| crystal | symmetry | system | method | remark | result |
|---|---|---|---|---|---|
| α-SnS | Pnma | P_S, in the growth that favours it most | r2SCAN+rVV10 with HSE06 band edges | - | formation energy E_f of the defect with charge 0 for a Fermi level at the top of the valence band 0.88 eV; formation energy E_f of the defect with charge -1 for a Fermi level at the top of the valence band 0.89 eV |
| WₓCr₁₋ₓB (x = 0.5) | I4₁/amd | disordered solid solution | DFT (r2SCAN) | - | V/N 9.5 Å3/atom |
| Th₃In₅ | Cmcm | (001) face, In-terminated, with 2 Th beneath | DFT (r2SCAN) | - | work function φ 3.75 eV |
| BaFe₄O₇ | P6₃/m | (101̄1) face, terminated by half a plane of O, with Ba (out of BaO₂), 2 O (out of BaO₂), Fe, Fe, O, half a plane of O and Fe beneath, from the bulk band edges | r2SCAN+U | - | EA 3.45 eV |
| Ba₂OSe | Pmn2₁ | O_Se | DD-RSH-CAM | - | transition level ε(+1/0) measured from the VBM 0.68 eV; donor ionization energy (+1/0) 2.96 eV |
| CuZn₂InSe₄ | I4̄2m | V_Se, in the growth that favours it most | r2SCAN with HSE06 band edges | further charges may be stable | formation energy E_f of the defect with charge +2 for a Fermi level at the top of the valence band 1.12 eV; formation energy E_f of the defect with charge +1 for a Fermi level at the top of the valence band 1.63 eV; formation energy E_f of the defect with charge 0 for a Fermi level at the top of the valence band 2.08 eV; formation energy E_f of the defect with charge -1 for a Fermi level at the top of the valence band 3.94 eV; formation energy E_f of the defect with charge -2 for a Fermi level at the top of the valence band 5.49 eV |
| schafarzikite-type MgSb₂O₄ | - | Mg_Sb, in the growth that favours it most | r2SCAN with HSE06 band edges | further charges may be stable | formation energy with the Fermi level at midgap 1.93 eV |
| Sr4HfO6 | R-3c | (11-20) surface, ending in 2 Sr over 2 O, from the bulk band edges | DFT (r2SCAN) | - | EA -0.22 eV |
| Ag₂In₂Se₃S | C2 | In_Ag | r2SCAN+rVV10 with HSE06 band edges | further charges may be stable | transition level ε(+2/+1) measured from the VBM 1.11 eV; transition level ε(+2/+1) measured down from the CBM 0.05 eV; transition level ε(+1/0) measured from the VBM 1.15 eV; donor ionization energy (+1/0) 0.01 eV |
| IrSb₂ | P2₁/c | electron trapped by its own lattice distortion | DFT (r2SCAN) | no self-trapped carrier was found | energy gain of the trapped state over the delocalized state 0.00 eV |
| Si | - | Clᵢ-As_Si pair | hybrid DFT (HSE06) | - | magnetic moment (q = +2) 0 μ_B; magnetic moment (q = 0) 0 μ_B |
| CsK2Sb | Fm-3m | Sb vacancy | r2SCAN+rVV10 with HSE06 band edges | - | unpaired electron number in the q = +2 state 1; unpaired electron number in the q = +1 state 0.00 |
| Sc₃RhSi₃ | Pnma | neutral V_Si, site 4c at 0.34 0.25 0.75, Si-rich | DFT (r2SCAN) | - | unrelaxed E_form 2.96 eV; net moment change -1.5 μ_B |
| ζ-Mn2N | Pbcn | dilute B solute on N's site | DFT (r2SCAN) | with a chemical potential of -1.41 eV for the replaced atom | E_sol relative to the pure solute element 0.23 eV |
| Sb₂S₆O₂₁ | P1̄ | Mg_Sb, site 2i at 0.24 0.08 0.74, in the growth that favours it most | r2SCAN+rVV10 with HSE06 band edges | further charges may be stable | formation energy E_f of the defect with charge 0 for a Fermi level at the top of the valence band 1.28 eV; formation energy E_f of the defect with charge -1 for a Fermi level at the top of the valence band 3.26 eV |
| Zr₅Pd₉P₇ | Amm2 | (010) face, terminated by half a plane of Zr, with P beneath | DFT (r2SCAN) | - | work function φ 3.54 eV |
| ordered SiTe₀.₅Se₁.₅ | Cm | (201̄) face, Se-terminated, with Te beneath, from the bulk band edges | hybrid DFT (HSE06) | - | VBM depth below vacuum 5.89 eV |
| InCr₃VTe₈ | R3m | (101̄1) face, Cr-terminated, with 3 Te beneath | r2SCAN+rVV10 | - | work function φ 4.66 eV |
| monoclinic HfO₂ | P2₁/c | Hᵢ-V_Hf pair | hybrid DFT (HSE06) | - | magnetic moment (q = -1) 0 μ_B; magnetic moment (q = -3) 0 μ_B |
| Zr2InC MAX phase | P63/mmc | (10-10) surface, ending in In (out of Zr2In) over 2 Zr (out of Zr2In) and 2 C | DFT (r2SCAN) | - | work function φ 3.71 eV |
| CaY4Ag5 | P4/mmm | (101) surface, ending in YAg over YAg and CaAg | DFT (r2SCAN) | - | surface energy γ 1.19 J m⁻² |
| SrCuP | P63/mmc | (10-11) surface, ending in Sr over Cu | DFT (r2SCAN) | - | work function φ 2.57 eV |
| Mg₂ZnSeS₂ | Cmc2₁ | V_Zn | r2SCAN with HSE06 band edges | - | unpaired electron number in the q = +2 state 0.00; unpaired electron number in the q = 0 state 0.00; unpaired electron number in the q = -1 state 1; unpaired electron number in the q = -2 state 0.00 |
| Cu₃As₀.₆₂₅Sb₀.₃₇₅Se₄ | I4̄2m | disordered solid solution | DFT (r2SCAN) | - | enthalpy of formation -0.21 eV atom⁻¹ |